Calculated properties

## D03 Cu3Al, Cr_Al, 1 in 8
r²SCAN results
cell length a: 5.790 Å
avg. dopant–NN distance (8 neighbors): 2.550 Å
ΔV/V (per-atom volumes): 0.432 %

## Ru3IrCu2Al6 (P4mm), neutral Ru_Al (site 4 of 6), 48-atom cell, from the pure elements
r2SCAN+SOC results
remark: doubtful: it includes the strain energy of another functional's geometry
E_f: 2.21 eV

## SrNiCuSi (R3m)
r²SCAN results
V/N: 18.9 Å^3/atom

## Zr2In (C2/m)
r²SCAN results
cell length a: 11.97 Å
b lattice parameter: 3.282 Å
lattice parameter c: 7.177 Å
D_calc: 7.243 g cm⁻³
mean nearest-neighbour (NN) spacing: 3.087 Å
conventional unit-cell parameter β: 104.7 degrees

## Nb2C, (010) film, about 8 Å thick, with Ti for the outermost Nb
GGA-PBEsol results
mean nearest-neighbour (NN) spacing: 2.088 Å
thickness excluding van der Waals radii: 6.015 Å
dNN between a substituted site and the rest of the film: 2.029 Å

## (101)-oriented IrNiCu4 surface (P4/mmm), 10.1 Å film
HSE03 results
D(E) averaged from about 0.2 eV below to about 0.2 eV above EF: 0.522 states/eV per atom

## RbAg3Se2 (P-3m1)
r²SCAN results
bulk modulus: 14 GPa

## TiCuSn4 (P4/mcc)
r²SCAN results
D(E) averaged from about 0.4 eV below to about 0.4 eV above EF: 0.599 states/eV per atom

## Zr3TaN2 (Cmcm), neutral V_N (next to 1 Ta and 5 Zr), 24-atom cell, from the pure elements
HSE results
remark: doubtful: it includes the strain energy of another functional's geometry
E_f: 3.96 eV

## K2VFCl4 (P4/mmm), neutral V vacancy, 32-atom cell
r²SCAN results
total spin magnetic moment of the cell: 3.035 μB
highest spin magnetic moment among all atomic sites: 0.926 μB

## TiRh4Zn2Ge (P4/mmm), Al_Ge, 1 in 4
GGA-PBEsol results
ΔE_sub: -1.21 eV

## face-centered cubic Zr, neutral Zr_i, 27-atom cell, from the pure elements
HISS results
remark: doubtful: it includes the strain energy of another functional's geometry
E_f: 4.58 eV

## FeRuP2 (C2)
PET-OMat-S (machine-learned potential) results
θD from elastic constants: 356.0 K

## Fr2ZnTe2 (C2/c), neutral V_Te, 30-atom cell, from the pure elements
PET-MAD-S 1.6 (machine-learned potential) results
E_f: 3.16 eV

## SrMg6Zn4 (P-6m2)
HSE results
remark: doubtful
D(E) averaged from about 0.4 eV below to about 0.4 eV above EF: 0.315 states/eV per atom

## UReB3 (P63/mmc), Zr substituting for U, 1 in 12
PET-OMat-S (machine-learned potential) results
ΔE_sub: -0.12 eV

## Sc6AsS5 (C2/m)
r²SCAN results
cell length a: 6.437 Å
b lattice parameter: 11.14 Å
lattice parameter c: 6.441 Å
D_calc: 3.849 g cm⁻³
mean nearest-neighbour (NN) spacing: 2.616 Å
conventional unit-cell parameter β: 109.5 degrees

## Ti2TaRuAl4 (Pmm2), Mo_Ta, 1 in 4
r²SCAN results
D(E) averaged from about 0.4 eV below to about 0.4 eV above EF: 0.624 states/eV per atom

## V8Ga2C3N3 (P-3m1), Fe substituting for Ga, 25% Fe
r²SCAN results
remark: doubtful
D(E) averaged from about 0.4 eV below to about 0.4 eV above EF: 0.626 states/eV per atom
spin polarization around the Fermi energy: 8.84 %
total spin magnetic moment of the cell: 3.154 μB
highest spin magnetic moment among all atomic sites: 2.938 μB

## (100)-oriented ordered InAs0.2Sb0.8 surface (Imm2), 9.1 Å film
HSE results
valence band maximum below the vacuum level: 4.99 eV

## α-Mg, neutral H_i, 36-atom cell, from the pure elements
GGA-PBEsol results
E_f: 0.02 eV

## MgIrGe (P-62m), In_Ge (next to 3 Ir and 6 Mg), 1 in 9
MS-PBEl results
remark: doubtful: it includes the strain energy of another functional's geometry
ΔE_sub: 1.19 eV

## Pb3CdSSe3 (Imm2), sheet, 1 layer
rVV10 results
remark: doubtful
valence band maximum below the vacuum level: 4.83 eV

## L12 Pt3Sn, Mo_Sn, 1 in 8
optPBE-vdW results
D(E) averaged from about 0.4 eV below to about 0.4 eV above EF: 0.530 states/eV per atom
spin polarization around the Fermi energy: 11.77 %
total spin magnetic moment of the cell: 1.159 μB
highest spin magnetic moment among all atomic sites: 0.736 μB

## BaSr2CrF8 (P-1), (110) surface, 10.6 Å film
HSE results
theoretical band gap: 4.70 eV

## Y4ON (F222)
r2SCAN+rVV10 results
remark: doubtful: it includes the strain energy of another functional's geometry
formation energy referenced to the I41/amd phases of Y2O and Y2N: -11.76 meV/atom

## ZrCl2I2 (P2/c), S substituting for Cl, 1 in 12
r2SCAN+D3(BJ) results
total spin magnetic moment of the cell: 1 μB
highest spin magnetic moment among all atomic sites: 0.421 μB

## ThSi2-type YSi2 (I41/amd), La substituting for Y, 1 in 10
r²SCAN results
ΔE_sub: -0.25 eV

## EuOF (R-3m)
GGA-PBEsol results
V/N: 13.8 Å^3/atom

## (10-10)-oriented Cs2InBiI6 surface (R-3), 10.2 Å film
HSE results
surface formation energy: 0.12 J m-2

## TaCu, (101) film, about 10 Å thick ({221} on the underlying cubic axes), with Ag for the outermost Cu
MS-B86bl results
D(E) averaged from about 0.2 eV below to about 0.2 eV above EF: 0.752 states/eV per atom

## ZnSiO3 ilmenite
HISS results
theoretical lowest direct band-gap energy E_dir: 7.364 eV